Simulation summary

* ordered AlTe₀.₅Se₀.₅, nanosheet, in-plane strain: +2%, biaxial: LDA VBM depth below vacuum 5.64 eV
* W3MoSe8 (Pmm2): PBE+D3(BJ) (remark: doubtful) electron effective mass m* 0.75 m_0
* AlSnTe₂ (P4/mmm): r²SCAN (remark: without LO-TO splitting) highest-frequency Γ mode without LO–TO splitting 98 1/cm
* Nb₂VRe (P2/m), +1% strain applied along the [010] axis: r2SCAN+rVV10 density of states N(E) averaged over approximately EF ± 0.2 eV 0.744 states/eV per atom, average Fermi velocity 5.054 10⁵ m/s
* HfZrSe4 (C2/m), +6.75% shear strain between [010] and [001]: PBE calculated VBM–CBM gap 0.00 eV
* LuLaTe6, sheet, -0.75% biaxial strain in its plane: vdW-DF-C09 work function 5.11 eV
* TiMoS₄ (P6̄m2), -1% strain applied along the [11̄00] axis: rev-vdW-DF2 strain energy per atom 1.000 meV/atom, axial stress under uniaxial loading (tensile positive) -1.631 GPa
* Mn₂Fe₃Co₇ (Fmmm): PET-OMat-S (machine-learned potential) bulk modulus K 65 GPa
* PdNi3SiGe3 (Pm): PET-OMat-S (machine-learned potential) (remark: without LO-TO splitting) highest-frequency Γ mode without LO–TO splitting 373 1/cm
* YAl₅N₆ (P3̄m1): LDA calculated minimum direct energy gap 1.137 eV
* B₃BiAsSb (P3m1): HSE06@PBE calculated minimum direct energy gap 1.124 eV
* ordered Zr₀.₇₅Ti₀.₂₅O₂ (Amm2), pressure: 8 GPa: PBEsol average volume per atom 10.4 A^3/atom
* WTiS₂Te₂ (P6̄m2): PBE+D3(BJ) E_form -0.66 eV/atom
* Ta2NbVO10 (Pmm2): PET-OMat-S+D3(BJ) (machine-learned potential) average volume per atom 12.3 A^3/atom
* strontium acetylide-I, -3% strain applied along the [110] axis: PBE avg. transverse strain εT 0.438 %
* EuCO3 (R3m), on the lattice of BaCO3: MACE-MPA-0 (machine-learned potential) minimum optical phonon frequency ω_min at the Γ point (imaginary modes negative) -93.98 1/cm